Computed values

| Crystal | Space group | Functional | Magnetic moment [μB/atom] |
|---|---|---|---|
| Heusler Co2FeIn | Fm-3m, #225 | r2SCAN+rVV10 | 1.38 |